First-principles data

With GGA-PBE, we obtain for Ga4P3Sb in Cm a formation energy from the elements of -0.3 eV per atom.

With SevenNet-l3i5 (machine-learned potential), we obtain for rhombohedral AgHF₂ in R3̄m a formation energy from the elements of -1.3 eV per atom.

Calculations on trigonal CuCrTe₂ in P3̄m1 with rSCAN (remark: doubtful: it includes the strain energy of another functional's geometry) yield a formation energy from the elements of -0.2 eV per atom.

Calculations on orthorhombic TiVSi₄ in F222 with r²SCAN (remark: doubtful: it includes the strain energy of another functional's geometry) yield a formation energy from the elements of -0.5 eV per atom.

Calculations on AuInS3 in C2/c with GGA-PBEsol yield a formation energy from the elements of -0.3 eV per atom.

Calculations on tetragonal AgCuIn₂Se₄ in I4̄ with SCAN (remark: doubtful: it includes the strain energy of another functional's geometry) yield a formation energy from the elements of -0.5 eV per atom.

With DFT-LDA, we obtain for rhombohedral Sb₁₀Se₃ in R3̄m (remark: doubtful: it includes the strain energy of another functional's geometry) a formation energy from the elements of -0.1 eV per atom.

With MACE-MPA-0 (machine-learned potential), we obtain for hexagonal La₂Si₃O₉ in P6₃/m a formation energy from the elements of -3.3 eV per atom.

Calculations on orthorhombic VPt₂Si₂Ge in Fmmm with GGA-PBE yield a formation energy from the elements of -0.2 eV per atom.

With PET-OMAD-S (machine-learned potential), we obtain for orthorhombic AlBN₂ in Amm2 (remark: doubtful: it includes the strain energy of another functional's geometry) a formation energy from the elements of -0.8 eV per atom.

Calculations on trigonal AgBiNF in P3m1 with DFT-LDA (remark: doubtful: it includes the strain energy of another functional's geometry) yield a formation energy from the elements of -0.2 eV per atom.

With RPBE, we obtain for tetragonal TiWAgCu in P4mm a formation energy from the elements of 0.3 eV per atom.